Compound & Case & Functional & Remark & Isotropic ¹⁴N hyperfine coupling a [MHz] & Axial ¹⁴N hyperfine coupling b (A∥ = a + 2b) [MHz] \\
\hline
2H-AlN & Mn-on-Al substitution, charge +2, spin 1, about C3v symmetry, nucleus: N with 1 Mn at 1.81 Å and 3 Al at 1.97 to 1.98 Å, 1.81 Å from the atom with the most spin & r2SCAN on HSE06 geometries & in a test radical the isotropic part was over 25% off the all-electron value & -1.20 & -1.88 \\